Computed values

rhombohedral Ba4 O12 Pd3 Y1 (No. 166)
functional: HSE06
largest unsigned sphere-projected magnetic moment among palladium sites: 0.12 Bohr magnetons